DFT results

At the r²SCAN level, tetragonal Ba₂SbO₄ [I4/mmm] shows a C_abs/V of a small sphere in water (400–700 nm) of 1.3 μm²/μm³ and a C_abs/V of a small sphere in water (700–1350 nm) of 27 μm²/μm³.
At the r²SCAN level, monoclinic Sr₃Ga₂Si₄ [C2/m] shows a reflectivity at 450 nm of 49 %, a reflectivity at 550 nm of 48 %, a reflectivity at 633 nm of 46 % and a reflectivity at 650 nm of 46 %.
At the r²SCAN+rVV10 level, rhombohedral Pd₃AuBi₆Sb₂ [R3̄] shows an average volume of palladium atoms by Bader partitioning of 20.7 Å^3, an average volume of gold atoms by Bader partitioning of 24.6 Å^3, an average volume of bismuth atoms by Bader partitioning of 27.3 Å^3 and an average volume of antimony atoms by Bader partitioning of 26.9 Å^3.
According to r²SCAN, orthorhombic Fe₄Ni [Fmmm] has an optical dielectric constant (real part, 633 nm) of -2.7 and an imaginary part of the dielectric function at 633 nm of 19.
According to r²SCAN+rVV10, Ba2Zr6BBr17 [I4/m] has an electron effective mass mn* (density of states) of 3.1 m₀, an effective density of states at the conduction band edge at 300 K of 1.4e+20 cm⁻³, a ΔE to next CB of 0.88 eV, a hole eff. mass of 2.5 m₀, a mdh* of 12 m₀ and an effective density of states for holes at T = 300 K of 1e+21 cm⁻³.
According to r²SCAN, orthorhombic Ti₃CuN [Cmcm] has a DOS at the Fermi level of 0.74 per eV per atom.
At the r²SCAN level, orthorhombic Zr₆MnIr₅ [Cmmm] shows an average volume per atom of 17.8 Å3/atom.
According to r²SCAN with spin–orbit coupling, trigonal Rb₃KW₂S₈ [P3̄m1] has a valence-band spin splitting of 0.00 meV, a valence-band spin-splitting coefficient α of 0.00 eV Å, a spin splitting ΔCB of 0.00 meV and a spin-splitting strength α in the conduction band of 0.00 eV Å.
At the r²SCAN+U level, orthorhombic NiSbO₂ [C222₁] shows a shear modulus G of 35.8 GPa, a Young's modulus E of 92.5 GPa, a Poisson ratio (ν) of 0.29, a ρ of 6.35 g cm⁻³, a B of 72.3 GPa and a universal anisotropy factor AU of 0.96.
According to r²SCAN, tetragonal ZrTiAuIn [P4mm] has an average volume per atom of 19.4 Å3/atom.
At the r²SCAN level, Co4Pt3 [I4/mmm] shows an absorptive part of the interband relative permittivity at 0.5 eV of 82, an absorptive part of the interband relative permittivity at 0.75 eV of 51, an absorptive part of the interband relative permittivity at 1 eV of 50, an absorptive part of the interband relative permittivity at 1.25 eV of 44, an absorptive part of the interband relative permittivity at 1.5 eV of 33 and an absorptive part of the interband relative permittivity at 2 eV of 24.
At the r²SCAN level, orthorhombic Ag₃P₂O₇ [Imma] shows an electron effective mass mn* (density of states) of 2.3 m₀, an effective density of states at the conduction band edge at 300 K of 9e+19 cm⁻³, a separation between the lowest conduction band and the next one of the same spin of 1.89 eV, a hole eff. mass of 1.2 m₀, a mdh* of 1.3 m₀ and an effective density of states for holes at T = 300 K of 3.7e+19 cm⁻³.